DFT results

Compound  Space group  Method  Average volume per atom [Å³ per atom]
MgZr$_2$Zn$_6$  P6/mmm  DFT (r2SCAN)  16.9